Computed values

crystal	symmetry	case	theory	result
Ti2GeSi3	C2	As substituting for Si (next to 5 Si and 5 Ti), 5.56% As	PW91	electronic DOS in a window of about ±0.4 eV centered on the Fermi energy 0.351 states/eV per atom
Zn3S2Se	No. 160	(11-20) face, 7.7 Å film	HSEsol	computed bandgap energy 3.5 eV